1. vapor-phase elimination of atomic F from XeF3 to give XeF2: B2GP-PLYP-D3(BJ)//ωB97X-D3(BJ) (remark: not checked against measurements) BDE(0 K) -0.02 eV
2. gas-phase dissociation n-C6H14 → CH3CHCH2CH2CH2CH3 + H, parent molecule: hexane: CCSD(T)//ωB97X-D3(BJ) (remark: not checked against measurements) BDE(0 K) 4.18 eV
3. vapor-phase elimination of atomic F from GeF3(NH2) to give GeF2(NH2): r2SCAN-D4//ωB97X-D3(BJ) (remark: not checked against measurements) BDE(0 K) 5.21 eV
4. gas-phase dissociation ScEtCl2 → ScEtCl + Cl: PBE0-D3(BJ)//ωB97X-D3(BJ) (remark: not checked against measurements) BDE(0 K) 5.34 eV
5. unimolecular gas-phase decomposition of TiCl2(OH)2 to TiCl2(OH) + OH: ωB97M-V//ωB97X-D3(BJ) (remark: not checked against measurements) BDE(0 K) 4.21 eV
6. gas-phase dissociation AlMe2(SiMe3) → AlMe(SiMe3) + CH3: PBE0-D3(BJ)//ωB97X-D3(BJ) (remark: not checked against measurements) BDE(0 K) 3.26 eV
7. vapor-phase elimination of atomic Cl from SiCl(SH) to give Si(SH): CCSD(T)//ωB97X-D3(BJ) (remark: not checked against measurements) BDE(0 K) 4.30 eV
8. gas-phase dissociation tBuOH → (CH3)2COH + CH3, parent molecule: tert-butanol: r2SCAN-D4//ωB97X-D3(BJ) (remark: not checked against measurements) BDE(0 K) 3.20 eV
9. unimolecular gas-phase decomposition of C2F5 to CF3 + CF2, parent molecule: pentafluoroethyl radical: B2GP-PLYP-D3(BJ)//ωB97X-D3(BJ) (remark: not checked against measurements) BDE(0 K) 2.43 eV
10. gas-phase dissociation BH2(vinyl) → BH2 + C2H3: CCSD(T)//ωB97X-D3(BJ) (remark: not checked against measurements) BDE(0 K) 4.98 eV
11. gas-phase dissociation GeEt2 → GeEt + C2H5: B2GP-PLYP-D3(BJ)//ωB97X-D3(BJ) (remark: not checked against measurements) BDE(0 K) 2.52 eV
12. vapor-phase elimination of atomic O from NbO(OH)3 to give Nb(OH)3: CCSD(T)//ωB97X-D3(BJ) (remark: not checked against measurements; a ground state's spin is unsure) BDE(0 K) 7.91 eV
13. vapor-phase elimination of atomic O from SbOCl2 to give SbCl2: PBE0-D3(BJ)//ωB97X-D3(BJ) (remark: not checked against measurements) BDE(0 K) 2.93 eV
14. the gas-phase dissociation Ti(C5Me5)(OMe)2 → Ti(C5Me5)(OMe) + OCH3: r2SCAN-D4//ωB97X-D3(BJ) (remark: not checked against measurements) BDE(0 K) 4.45 eV
15. reaction SiN(g) → Si(g) + N(g), parent molecule: silicon mononitride: CCSD(T)//ωB97X-D3(BJ) (remark: not checked against measurements) BDE(0 K) 4.32 eV
16. vapor-phase elimination of atomic I from InHI to give InH: CCSD(T)//ωB97X-D3(BJ) (remark: not checked against measurements) BDE(0 K) 1.50 eV
17. unimolecular gas-phase decomposition of BCl2(NH3) to BCl2 + NH3: r2SCAN-D4//ωB97X-D3(BJ) (remark: not checked against measurements) BDE(0 K) 1.10 eV
18. gas-phase dissociation HfI(NMe2) → HfI + NMe2: r2SCAN-D4//ωB97X-D3(BJ) (remark: not checked against measurements) BDE(0 K) 4.14 eV
19. vapor-phase elimination of atomic I from LaI2 to give LaI: CCSD(T)//ωB97X-D3(BJ) (remark: not checked against measurements; includes a large, rough spin-orbit shift; a ground state's spin is unsure) BDE(0 K) 3.68 eV
20. the gas-phase dissociation SnMe(OH)3 → Sn(OH)3 + CH3: ωB97M-V//ωB97X-D3(BJ) (remark: not checked against measurements) BDE(0 K) 2.94 eV
21. gas-phase dissociation AlMeF2 → AlF2 + CH3: CCSD(T)//ωB97X-D3(BJ) (remark: not checked against measurements) BDE(0 K) 3.62 eV
22. gas-phase dissociation ZnEt(NiPr2) → Zn(NiPr2) + C2H5: B2GP-PLYP-D3(BJ)//ωB97X-D3(BJ) (remark: not checked against measurements) BDE(0 K) 2.96 eV
23. the gas-phase dissociation AsH2(NCO) → AsH(NCO) + H: PBE0-D3(BJ)//ωB97X-D3(BJ) (remark: not checked against measurements) BDE(0 K) 2.82 eV
24. the gas-phase dissociation Ni(EtCp)(OH) → Ni(EtCp) + OH: r2SCAN-D4//ωB97X-D3(BJ) (remark: not checked against measurements) BDE(0 K) 4.41 eV